First-principles data

When a P substitutional on O (P(O)) (4-fold site) in orthorhombic perovskite GaYO3 (1 out of 24) is calculated with DFT-r2SCAN, the energy of substitution is 8.13 eV.